PET-MAD-S 1.6 (machine-learned potential) run on TiGaPt10P2 (I4/mmm) (remark: without LO-TO splitting) finished: highest phonon wavenumber at q = 0 (without LO–TO splitting) = 332 1/cm